Computed values

Crystal; Symmetry; Case; Theory; Remark; Result
triclinic ordered Hf0.75Zr0.25O2; P1; F_O, Wyckoff position 1a (0.34, 0.64, 0.6); r2SCAN with HSE06 band edges; -; "zero phonon line (hole capture at charge 0) 5.07 eV; relaxation energy (hole capture at charge 0) 0.88 eV; mean phonon energy (hole capture at charge 0) 67 meV; lower bound on the Huang Rhys factor (hole capture at charge 0) 13.0; classical barrier to nonradiative capture (hole capture at charge 0) 5.04 eV; emission peak if radiative (hole capture at charge 0) 4.20 eV"
monoclinic indium niobate; P2/c; Nb_In; DD-RSH-CAM; -; "transition level above valence band (+2/+1) 4.10 eV; transition level below conduction band (+2/+1) 1.85 eV; transition level above valence band (+1/0) 4.74 eV; transition level below conduction band (+1/0) 1.21 eV; transition level above valence band (0/-1) 5.24 eV; transition level below conduction band (0/-1) 0.71 eV"
orthorhombic Ba4Ru3O10; Cmce; (001) face, terminated by a half-occupied layer of O over RuO2; r2SCAN; -; tensile surface stress averaged over directions 0.6 N/m
monoclinic CaLaAl3O7; P2_1; (100) face, terminated by Ca over a half-occupied layer of La and 2 O, from the bulk band edges; HSE06; -; electron affinity -1.75 eV
orthorhombic Ag2GeSeS2; Cmc2_1; (110) face, terminated by GeSeS over Ag, from the bulk band edges; r2SCAN; -; ionization energy 5.75 eV
orthorhombic Gd2Ni2In; Cmmm; (110) face, terminated by Gd over Ni; r2SCAN; -; work function 2.88 eV
Zn2V0.5P1.5O7; C2/m; random mixed crystal; HSE06; The cell didn't keep the structure that is given, since its atoms lie 0.31 Å (rms) from their sites, so its values are those of a distorted form; theoretical band gap 4.34 eV
GaPSeS3; P1; F on Se's site; HSE06; -; "transition level above valence band (+1/-1) 1.67 eV; transition level below conduction band (+1/-1) 1.47 eV"
hexagonal chromium dinitride; P6_3/mmc; (0001) face, terminated by N over Cr; r2SCAN; -; tensile surface stress averaged over directions -2.0 N/m
Sr2CaO3; P-3m1; interstitial H; r2SCAN with HSE06 band edges; -; "transition level above valence band (+1/-1) 3.47 eV; transition level below conduction band (+1/-1) 1.40 eV"
Cu2ZnGe0.125Sn0.875S4; I-42m; random mixed crystal; HSE06; -; theoretical gap bowing 0.08 eV
tetragonal tin monoxide; -; dilute Ta_Sn; r2SCAN+rVV10; with a chemical potential of 0.0 eV for the replaced atom; heat of solution from its element 0.16 eV